DFT results

* uncovered (111) face of copper, surface Cu atom (bonded to 2 H and 9 Cu; 0.1 Å above the adsorbate-free surface's top heavy atom; one of 2 alike) beside reacted H2 (split into 2 × H (on Cu)), areal coverage of 1.14 per square nanometer: PBEsol ΔSCF on r2SCAN+rVV10 geometries (remark: other products may be lower) E_B(Cu 2p3/2) (E_F = 0, calibrated to one experimental line) 932.77 eV, Cu 2p3/2 binding energy shift relative to the substrate peak -0.04 eV